We ran HSE06 on Y3Co2Ga (P4/mmm) (remark: without LO-TO splitting) and found that its maximum zone-center phonon frequency (no LO-TO splitting) is 184 1/cm. When Sc₃LaS₄ (#221) (+0.75% isotropic strain within the (001) plane) is calculated with MACE-MPA-0 (machine-learned potential), the energy difference ΔE with respect to the unstrained lattice is 1.483 meV/atom and the mean in-plane normal stress in the tension-positive convention is 1.533 GPa. We ran GAM on Ag₂KCl₃ (#71) and found that its frequency of the lowest Γ-point optical mode (negative values denote imaginary frequencies) is -53.47 1/cm, its one-third of the trace of the high-frequency dielectric tensor is 3.115 and its long-wavelength refractive index n∞ averaged over polarisation directions is 1.765. When LiIrBi2O6 (R3) is calculated with HSE06, the computed VBM–CBM gap is 0.00 eV.